r²SCANh run on LiCdBO3 (P-1, #2) finished: computed minimum direct band gap = 4.03 eV, density ρ = 4.53 g/cm³, formation energy with respect to competing phases = -19 meV/atom; vs lab value: density = 4.5 g/cm³ (α, triclinic)
HSE06 run on PbMgBr4 (C2/m, #12) finished: computed minimum direct band gap = 4.17 eV
PBE+U run on MnVO4 (I4_1md, #109) finished: computed minimum direct band gap = 0.70 eV
HSE06 run on Cs2TlAlF6 (Fm-3m, #225) finished: computed minimum direct band gap = 7.02 eV
HSE06 run on BaMgZnBi2 (Pnma, #62) finished: computed minimum direct band gap = 0.59 eV
HSE06 run on BaNiAs2 (Cmcm, #63) finished: computed minimum direct band gap = 0.99 eV
r2SCAN run on K2SiO3 (Cmcm) finished: computed minimum direct band gap = 4.61 eV
HSE06 run on Li5BeAsS2 (P3m1) finished: computed minimum direct band gap = 3.58 eV